Al$_2$Mo$_4$WTa(11$\bar{2}$0) surface in R$\bar{3}$m, 8.9 Å film by PBEsol => density of states N(E) averaged over approximately E$_F$ ± 0.2 eV 0.974 states/eV per atom
Bi$_2$CuU in P4/nmm by LDA (remark: not the ground state) => net magnetic moment μ 0.6 μ_B/atom
AlV$_2$N in R$\bar{3}$m, point defect N$_{\mathrm{i}}^{0}$, 28-atom cell by HSE06 => density of states N(E) averaged over approximately E$_F$ ± 0.4 eV 0.508 states/eV per atom
VMoS$_4$ in Cm, two-dimensional structure, 1 layer by rVV10 => calculated energy band gap 0.0 eV
NbGeTe$_4$, point defect V$_{\mathrm{Te}}^{0}$ (next to 2 Nb and 3 Te) in a sheet, 36-atom cell by r²SCAN (remark: doubtful: the cells may differ in a second way, such as a distortion that only some of them made, so their differences needn't come from the stated change) => density of states N(E) averaged over approximately E$_F$ ± 0.4 eV 0.392 states/eV per atom
Al$_5$TaTi$_4$(110) surface in P2/m, 10.3 Å film by r2SCAN+SOC => vacuum work function 3.8 eV
epsilon-InSe in P$\bar{6}$m2, two-dimensional structure, 2 layers by optB88-vdW => IP 5.9 eV
Al$_3$Ag$_2$Ni in P$\bar{6}$m2, point defect Al$_{\mathrm{i}}^{0}$, 24-atom cell, from the pure elements by rSCAN (remark: doubtful: it includes the strain energy of another functional's geometry) => formation energy 1.4 eV
Ni$_3$PdPtFe$_5$(010) surface in Amm2, 5.4 Å film by HSE06 => net magnetic moment μ 2.0 μ_B/atom
permingeatite (Cu$_3$SbSe$_4$), point defect Mg$_{\mathrm{Sb}}$, 1 in 4 by r²SCAN => density of states N(E) averaged over approximately E$_F$ ± 0.4 eV 0.464 states/eV per atom
MnNa$_2$TeO$_6$ in R3, point defect Fe$_{\mathrm{Mn}}$, 1 in 4 by EV93 (remark: doubtful: the result may owe much to the strain of another method's geometry) => calculated maximum bandgap in the neighbourhood of the Fermi energy 0.678 eV, calculated HOMO-LUMO gap 0.678 eV
AuFeSb$_4$(001) surface in P2$_1$/c, 12.9 Å film by PBEsol => specific surface energy 0.6 J/m²
PdCo(11$\bar{2}$0) surface in P$\bar{6}$m2, 4.0 Å film by PBEsol => vacuum work function 4.8 eV
Sn$_6$InNi$_4$(001) surface in I$\bar{4}$2m, 14.1 Å film by PET-OMat-S (machine-learned potential) => specific surface energy 0.5 J/m²
CoCaSb$_2$, slab model of the (101) surface, about 8 Å thick (on the ordered crystal's own axes), with Sn for the outermost Sb by LDA => density of states N(E) averaged over approximately E$_F$ ± 0.2 eV 0.634 states/eV per atom
Sr2Au4ZnGe3 in P-4m2, neutral Ge interstitial, 30-atom cell, from the pure elements by HSE06 (remark: doubtful: it includes the strain energy of another functional's geometry) => formation energy 2.1 eV
SnGeSe$_4$ in C2/c by HSE06+D3 => average spacing between adjacent layers 6.307 Å
2H-SnS2 in P-3m1, Ca substituting for Sn, 1 in 9 by BEEF-vdW => calculated HOMO-LUMO gap 0.000 eV
Sr$_2$SI$_2$ in C2/m by rVV10 => calculated energy band gap 2.8 eV
Au3Cu in Pm-3m, W substituting for Au, 1 in 24 by MACE-MPA-0 (machine-learned potential) => substitutional energy 2.0 eV
Hf3ZrTiSe10, Cl substituting for Se (site 2 of 10) in a sheet, 1 in 20 by PBEsol (remark: doubtful: it relaxed to a cell whose proportions differ from the given one's by over 8%) => vacuum work function 5.1 eV
Cu$_3$CoPd$_4$O$_8$ in R$\bar{3}$m by PBEsol (remark: doubtful) => E$_{mix}$ (ref. PdCoO$_2$ and PdCuO$_2$, both R$\bar{3}$m) -2.633 meV per atom
CaCu2O3 in Pmmn, Sb substituting for Cu, 1 in 16 by PBEsol => density of states N(E) averaged over approximately E$_F$ ± 0.4 eV 0.313 states/eV per atom
YNi2SiP in I4mm by r²SCAN => formation energy per atom -1.0 eV atom⁻¹